Relaxed structures from a DFT study of In on P's site at the In core of the 90° Shockley partial in InP (F-43m)

They can include metastable forms and reference structures, such as a clean host or a free molecule. Learned potentials proposed many of the starting structures, and made any amorphous part.

The defect in the dipole's cell (In289P287, charge +3, net moment 1 μB), relaxed in r2SCAN:
576
Lattice="20.4103 -20.5032 0.021 22.9027 20.5032 -0.0398 0 0 16.707" pbc="T T T"
In 25.899 -13.214 0.018
P 25.878 -10.667 0.012
In 21.088 -9.823 0.006
In 28.277 -9.822 0.017
P 21.133 -7.263 0.006
P 28.302 -7.271 0.015
In 16.33 -6.391 0.004
In 23.544 -6.401 0.009
In 30.699 -6.427 0.034
P 30.778 -3.864 0.015
P 37.691 -3.929 -0.002
P 16.458 -3.824 0.015
P 23.687 -3.841 0.004
In 18.919 -2.979 0.01
In 26.096 -2.963 0
In 21.724 0.44 0.011
P 36.884 2.934 -0.013
P 22.06 2.984 0.007
P 15.016 3.148 0.014
In 10.291 3.821 0.033
In 17.409 3.931 0.015
In 24.484 3.858 -0.003
P 31.884 6.349 0.033
P 10.279 6.372 0.014
P 24.593 6.412 0
P 17.444 6.461 0.02
In 12.661 7.25 0.002
In 27.016 7.25 0
In 34.308 7.232 -0.016
In 19.842 7.293 0.007
P 12.646 9.784 0.006
P 19.838 9.838 0.01
P 27.044 9.811 -0.011
In 15.041 10.63 0.046
In 22.235 10.693 -0.008
In 29.463 10.652 -0.003
P 22.175 13.249 -0.019
P 29.423 13.218 -0.033
In 17.388 14.027 -0.001
In 24.577 14.095 -0.033
P 19.29 -0.437 0.052
In 14.781 0.634 0.088
In 31.868 3.769 0.11
P 15.002 13.175 0.097
In 33.182 -3.084 0.291
In 12.146 0.518 0.775
P 33.935 -0.614 0.899
P 36.009 -0.628 1.736
P 12.718 -3.697 1.906
In 12.659 -6.326 2.018
P 30.044 -0.501 2.01
In 25.376 0.442 2
In 40.862 0.448 2.023
In 23.221 17.508 2.036
P 22.869 20.059 2.021
P 17.635 -17.507 2.079
In 20.042 -16.647 2.084
P 19.917 -14.094 2.086
P 27.098 -14.088 2.093
In 15.029 -13.271 2.091
In 22.319 -13.24 2.092
P 15.035 -10.686 2.086
P 22.287 -10.685 2.09
P 29.455 -10.693 2.097
In 31.859 -9.889 2.102
In 10.211 -9.803 2.1
In 17.463 -9.828 2.091
In 24.685 -9.823 2.097
P 31.842 -7.357 2.102
P 17.515 -7.256 2.097
P 24.719 -7.271 2.094
P 10.223 -7.208 2.078
In 19.945 -6.408 2.096
In 27.118 -6.424 2.097
P 5.182 -3.852 2.074
P 27.222 -3.868 2.084
P 20.09 -3.846 2.102
In 36.512 -3.141 2.101
In 7.586 -2.976 2.065
In 22.52 -2.974 2.089
In 29.618 -3.04 2.099
In 15.263 -2.898 2.079
P 22.927 -0.433 2.072
In 4.743 0.425 2.086
P 11.457 2.806 2.134
P 4.406 2.971 2.069
P 18.487 2.988 2.112
P 25.703 2.986 2.071
In 35.547 3.712 2.074
In 28.162 3.814 2.075
In 6.769 3.872 2.07
In 13.783 3.902 2.106
In 20.897 3.853 2.1
P 35.51 6.311 2.061
P 13.826 6.437 2.104
P 20.998 6.408 2.097
P 28.239 6.381 2.082
In 30.674 7.218 2.126
In 9.072 7.274 2.065
In 16.237 7.256 2.111
In 23.403 7.272 2.09
P 16.236 9.799 2.128
P 23.427 9.83 2.083
P 30.7 9.802 2.086
In 18.63 10.661 2.1
In 25.837 10.678 2.075
P 18.58 13.212 2.097
P 25.792 13.24 2.06
In 20.966 14.084 2.073
In 28.202 14.089 2.052
P 20.836 16.641 2.051
In 34.223 -6.532 2.229
P 7.196 -0.433 2.162
P 15.711 -0.373 2.239
In 18.165 0.444 2.167
P 33.036 2.879 2.249
P 34.163 -3.997 2.413
In 32.349 0.412 2.649
In 11.367 0.04 3.46
In 11.424 -3.144 4.016
P 39.577 -0.434 4.041
In 28.822 0.423 4.042
In 37.09 0.427 3.983
P 13.856 -7.178 4.136
P 3.562 -0.459 4.149
P 26.434 -0.444 4.137
In 1.147 0.435 4.136
P 36.858 2.97 4.142
In 39.296 3.839 4.12
P 29.462 13.269 4.142
In 24.571 14.086 4.149
P 24.435 16.643 4.129
In 19.639 17.529 4.127
P 21.242 -17.519 4.171
In 23.633 -16.655 4.177
P 16.28 -14.103 4.171
P 23.514 -14.107 4.179
In 18.699 -13.247 4.173
In 25.902 -13.246 4.183
P 11.42 -10.691 4.184
P 18.678 -10.686 4.173
P 25.858 -10.701 4.183
In 28.253 -9.87 4.184
In 13.829 -9.778 4.163
In 21.092 -9.833 4.178
P 21.138 -7.274 4.178
P 28.249 -7.333 4.185
In 30.659 -6.588 4.196
In 8.98 -6.362 4.169
In 16.311 -6.367 4.176
In 23.545 -6.408 4.18
P 30.638 -4.068 4.171
P 23.682 -3.853 4.175
P 37.705 -3.897 4.203
P 16.421 -3.796 4.184
P 8.927 -3.742 4.155
In 3.93 -3.006 4.164
In 18.9 -2.971 4.185
In 26.088 -2.99 4.17
P 19.317 -0.434 4.243
In 21.766 0.437 4.181
In 8.493 0.535 4.174
P 29.355 2.941 4.186
P 7.958 3.041 4.161
P 22.078 2.984 4.178
P 14.925 3.058 4.201
In 24.502 3.849 4.162
In 17.344 3.87 4.199
In 10.304 3.956 4.165
P 31.879 6.343 4.239
P 17.41 6.417 4.203
P 24.608 6.41 4.17
P 10.284 6.48 4.154
In 34.31 7.22 4.156
In 12.675 7.317 4.185
In 19.814 7.265 4.184
In 27.029 7.261 4.166
P 12.645 9.845 4.187
P 19.828 9.816 4.184
P 27.063 9.829 4.161
In 15.057 10.631 4.222
In 22.225 10.679 4.172
In 29.483 10.685 4.166
P 22.171 13.236 4.161
In 17.395 14.052 4.19
In 14.419 0.555 4.287
In 31.851 3.763 4.331
P 15.026 13.165 4.271
In 32.923 -3.122 4.492
P 32.247 -0.634 5.129
P 30.169 -0.634 5.952
P 36.125 -0.499 6.128
In 40.824 0.437 6.132
P 15.053 -10.652 6.245
P 17.525 -7.25 6.25
In 12.649 -6.298 6.229
P 5.2 -3.847 6.247
P 12.69 -3.651 6.197
In 29.58 -3.127 6.245
P 7.191 -0.41 6.18
In 4.751 0.436 6.203
In 11.542 0.723 6.167
P 4.422 2.981 6.237
In 28.128 3.846 6.247
P 35.56 6.4 6.246
P 25.8 13.241 6.236
In 20.976 14.102 6.246
In 28.211 14.092 6.235
P 20.837 16.659 6.219
In 23.222 17.522 6.214
P 22.861 20.072 6.17
P 17.612 -17.514 6.252
In 20.027 -16.658 6.256
P 19.908 -14.102 6.263
P 27.104 -14.074 6.273
In 15.073 -13.224 6.259
In 22.313 -13.249 6.267
P 22.281 -10.693 6.269
P 29.457 -10.673 6.276
In 31.859 -9.86 6.303
In 10.215 -9.797 6.272
In 17.48 -9.814 6.258
In 24.679 -9.832 6.27
P 24.708 -7.281 6.272
P 31.845 -7.326 6.309
P 10.222 -7.198 6.261
In 27.109 -6.452 6.276
In 19.954 -6.407 6.264
P 20.098 -3.85 6.261
P 27.188 -3.9 6.269
In 22.526 -2.98 6.265
In 36.506 -3.045 6.274
In 7.602 -2.949 6.265
In 15.236 -2.889 6.273
P 22.925 -0.439 6.267
In 18.074 0.449 6.3
In 25.343 0.454 6.252
P 18.487 2.985 6.282
P 25.685 2.997 6.261
P 11.461 3.225 6.314
In 20.901 3.848 6.265
In 35.643 3.839 6.272
In 6.785 3.888 6.255
In 13.878 4.002 6.303
P 21.001 6.406 6.269
P 28.23 6.406 6.263
P 13.858 6.52 6.282
In 30.662 7.249 6.304
In 9.075 7.293 6.251
In 16.268 7.301 6.298
In 23.407 7.268 6.257
P 16.254 9.837 6.313
P 23.432 9.828 6.257
P 30.697 9.826 6.263
In 18.65 10.672 6.275
In 25.843 10.677 6.25
P 18.597 13.218 6.27
In 34.237 -6.519 6.375
P 15.574 -0.343 6.388
P 33.223 2.939 6.428
P 34.189 -3.978 6.489
In 33.845 0.463 6.818
P 10.582 -0.462 8.175
In 29.124 0.431 8.194
In 37.363 0.405 8.16
P 21.243 -17.52 8.34
In 23.634 -16.655 8.343
In 13.836 -9.797 8.333
P 13.879 -7.209 8.298
In 16.327 -6.39 8.336
P 8.858 -3.83 8.347
P 16.457 -3.827 8.322
In 3.96 -2.985 8.342
In 11.277 -2.955 8.266
In 18.917 -2.981 8.347
P 3.611 -0.433 8.316
P 19.315 -0.442 8.34
P 26.633 -0.438 8.263
P 39.753 -0.449 8.264
In 1.154 0.432 8.303
In 21.74 0.442 8.333
In 8.204 0.474 8.329
P 36.885 2.937 8.339
P 7.958 3.021 8.339
P 29.391 2.971 8.313
In 24.492 3.862 8.348
In 39.297 3.854 8.314
In 34.308 7.237 8.339
P 27.051 9.821 8.344
In 22.244 10.701 8.347
P 29.437 13.236 8.327
P 22.186 13.258 8.336
In 24.588 14.105 8.325
P 24.458 16.664 8.302
In 19.64 17.499 8.315
P 16.284 -14.089 8.351
P 23.524 -14.1 8.352
In 18.703 -13.237 8.353
In 25.904 -13.206 8.35
P 11.418 -10.677 8.365
P 18.677 -10.675 8.351
P 25.881 -10.66 8.358
In 21.092 -9.824 8.357
In 28.279 -9.813 8.364
P 21.137 -7.264 8.357
P 28.303 -7.263 8.367
In 8.944 -6.397 8.355
In 23.548 -6.403 8.361
In 30.702 -6.423 8.387
P 30.779 -3.86 8.369
P 37.695 -3.918 8.352
P 23.691 -3.843 8.355
In 26.1 -2.967 8.352
P 22.07 2.987 8.356
P 15.028 3.138 8.377
In 17.409 3.93 8.377
In 10.284 4.004 8.415
P 24.598 6.417 8.352
P 31.885 6.352 8.388
P 10.259 6.521 8.36
P 17.457 6.466 8.38
In 12.667 7.313 8.373
In 19.852 7.299 8.363
In 27.02 7.258 8.353
P 12.654 9.839 8.365
P 19.848 9.846 8.365
In 15.053 10.659 8.403
In 29.469 10.667 8.353
In 17.396 14.041 8.354
In 31.869 3.772 8.464
P 15.008 13.2 8.452
In 33.183 -3.081 8.645
In 14.564 0.63 8.563
P 33.933 -0.611 9.253
In 12.086 0.651 9.878
P 36.008 -0.623 10.089
P 12.755 -3.735 10.274
In 25.384 0.442 10.345
P 22.876 20.065 10.349
P 17.638 -17.503 10.429
In 20.046 -16.644 10.43
P 19.92 -14.09 10.438
P 27.089 -14.051 10.44
In 15.03 -13.268 10.438
In 22.324 -13.237 10.439
P 15.034 -10.682 10.426
P 22.289 -10.683 10.443
In 17.462 -9.825 10.438
P 17.511 -7.255 10.436
P 24.72 -7.27 10.449
P 10.229 -7.194 10.437
In 19.942 -6.407 10.442
In 12.667 -6.324 10.374
P 27.222 -3.869 10.441
P 5.218 -3.83 10.439
P 20.088 -3.845 10.443
In 22.52 -2.972 10.437
In 15.281 -2.936 10.407
P 30.04 -0.5 10.366
P 22.937 -0.432 10.405
In 4.753 0.437 10.428
In 40.868 0.453 10.366
P 4.399 2.98 10.42
P 25.708 2.988 10.422
P 11.456 3.074 10.44
In 35.547 3.713 10.427
In 28.165 3.818 10.428
In 6.746 3.915 10.391
In 13.818 3.991 10.431
P 35.511 6.312 10.413
P 28.242 6.386 10.435
In 9.054 7.33 10.438
In 23.413 7.281 10.444
P 23.437 9.84 10.438
P 30.703 9.81 10.441
In 25.847 10.69 10.432
P 25.808 13.254 10.417
In 20.974 14.094 10.427
In 28.22 14.108 10.418
P 20.841 16.649 10.404
In 23.225 17.515 10.388
P 29.448 -10.647 10.464
In 31.86 -9.869 10.467
In 10.211 -9.787 10.457
In 24.689 -9.823 10.45
P 31.843 -7.339 10.462
In 27.121 -6.428 10.455
In 36.513 -3.134 10.455
In 7.635 -2.954 10.465
In 29.618 -3.041 10.455
P 7.221 -0.403 10.496
P 15.878 -0.437 10.479
In 18.269 0.442 10.471
P 18.515 2.991 10.461
In 20.915 3.862 10.452
P 21.01 6.416 10.452
P 13.856 6.511 10.465
In 30.676 7.225 10.48
In 16.266 7.294 10.466
P 16.253 9.831 10.483
In 18.646 10.678 10.454
P 18.589 13.227 10.45
In 34.225 -6.522 10.587
P 33.035 2.879 10.602
P 34.164 -3.987 10.77
In 32.346 0.412 11.004
P 12.3 -0.45 12.208
In 37.093 0.428 12.335
In 11.606 -2.934 12.422
P 39.581 -0.431 12.386
In 28.816 0.423 12.398
P 21.233 -17.517 12.523
In 23.621 -16.647 12.527
P 16.28 -14.099 12.521
P 23.509 -14.1 12.534
In 18.699 -13.242 12.524
In 25.897 -13.239 12.543
P 11.421 -10.695 12.534
P 18.674 -10.679 12.526
P 25.856 -10.695 12.544
In 13.833 -9.79 12.512
In 21.09 -9.829 12.531
P 21.132 -7.268 12.531
P 13.864 -7.201 12.486
In 16.314 -6.382 12.525
In 23.541 -6.406 12.535
In 9.019 -6.283 12.527
P 30.636 -4.066 12.529
P 16.434 -3.814 12.529
P 23.674 -3.848 12.529
P 9.052 -3.665 12.518
In 3.929 -3.006 12.514
In 18.907 -2.975 12.532
In 26.083 -2.989 12.524
P 3.536 -0.459 12.472
P 26.425 -0.441 12.494
In 1.126 0.437 12.475
In 21.81 0.439 12.528
P 29.354 2.941 12.54
P 14.932 2.996 12.501
P 22.092 2.989 12.532
P 36.859 2.971 12.495
P 7.915 3.143 12.506
In 39.297 3.842 12.471
In 17.335 3.852 12.538
In 24.513 3.856 12.516
In 10.305 3.994 12.524
P 24.617 6.417 12.524
P 10.269 6.512 12.517
In 34.309 7.219 12.508
In 12.669 7.322 12.55
In 19.814 7.26 12.538
In 27.037 7.272 12.52
P 19.829 9.812 12.538
P 27.076 9.842 12.515
P 12.646 9.85 12.548
In 22.225 10.678 12.526
In 29.497 10.711 12.52
P 22.172 13.235 12.514
P 29.5 13.297 12.498
In 17.396 14.054 12.544
In 24.571 14.087 12.502
P 24.433 16.644 12.48
In 19.638 17.532 12.478
In 28.252 -9.869 12.565
P 28.248 -7.331 12.551
In 30.657 -6.585 12.558
P 37.704 -3.895 12.556
P 19.381 -0.444 12.57
In 14.718 0.443 12.554
In 8.211 0.631 12.605
P 31.879 6.342 12.591
P 17.414 6.403 12.551
In 15.057 10.635 12.578
P 15.027 13.169 12.627
In 31.85 3.762 12.685
In 32.921 -3.12 12.849
P 32.244 -0.633 13.485
In 10.891 0.63 13.953
P 30.165 -0.632 14.308
P 36.128 -0.5 14.481
In 40.818 0.436 14.484
P 22.853 20.07 14.518
P 17.607 -17.514 14.606
In 20.021 -16.656 14.611
P 19.904 -14.1 14.618
P 27.092 -14.064 14.643
In 15.074 -13.226 14.614
In 22.309 -13.246 14.624
P 15.052 -10.655 14.603
P 22.276 -10.69 14.624
In 10.214 -9.799 14.62
In 17.478 -9.811 14.616
In 24.674 -9.833 14.631
P 24.703 -7.281 14.628
P 10.228 -7.206 14.611
P 17.52 -7.245 14.614
In 19.95 -6.403 14.621
In 27.104 -6.448 14.636
In 12.667 -6.341 14.592
P 5.196 -3.857 14.593
P 27.183 -3.897 14.625
P 20.091 -3.843 14.623
P 12.749 -3.748 14.583
In 29.577 -3.125 14.601
In 7.609 -2.971 14.574
In 22.522 -2.975 14.622
In 36.505 -3.047 14.628
In 15.261 -2.949 14.641
P 7.013 -0.456 14.574
P 22.917 -0.434 14.643
In 4.619 0.437 14.574
In 18.192 0.439 14.642
In 25.337 0.455 14.615
P 4.39 2.986 14.596
P 11.436 3.034 14.597
P 18.492 2.986 14.629
P 25.684 2.997 14.618
In 20.905 3.85 14.615
In 28.127 3.845 14.602
In 35.644 3.837 14.625
In 6.749 3.904 14.626
In 13.84 3.883 14.598
P 13.837 6.426 14.617
P 21.002 6.406 14.623
P 28.23 6.405 14.616
P 35.561 6.398 14.598
In 9.082 7.256 14.639
In 16.238 7.262 14.638
In 23.408 7.267 14.61
P 23.431 9.826 14.611
P 30.698 9.823 14.614
In 18.636 10.654 14.625
In 25.842 10.673 14.602
P 18.589 13.203 14.622
P 25.796 13.236 14.588
In 20.967 14.093 14.598
In 28.207 14.085 14.577
P 20.828 16.652 14.57
In 23.212 17.518 14.563
P 29.459 -10.702 14.652
In 31.855 -9.871 14.665
P 31.843 -7.336 14.668
In 34.234 -6.524 14.731
P 15.743 -0.417 14.701
In 30.662 7.247 14.656
P 16.239 9.804 14.663
P 34.188 -3.982 14.843
P 33.223 2.937 14.782
In 33.846 0.462 15.171
P 10.383 -0.584 16.127
In 11.243 -3.007 16.543
In 29.121 0.432 16.55
In 37.364 0.402 16.516
P 39.755 -0.454 16.62
P 26.629 -0.436 16.624
P 21.231 -17.522 16.698
In 23.622 -16.654 16.712
P 16.282 -14.091 16.708
P 23.516 -14.101 16.712
In 18.7 -13.237 16.709
P 11.418 -10.684 16.715
P 18.673 -10.675 16.708
In 13.839 -9.811 16.699
P 13.888 -7.228 16.671
In 8.932 -6.429 16.698
P 8.827 -3.868 16.682
In 3.941 -2.998 16.681
P 3.555 -0.449 16.703
In 1.114 0.427 16.671
In 8.1 0.424 16.684
P 7.921 2.974 16.691
P 29.39 2.971 16.668
In 39.296 3.853 16.67
P 24.441 16.654 16.65
In 19.636 17.493 16.668
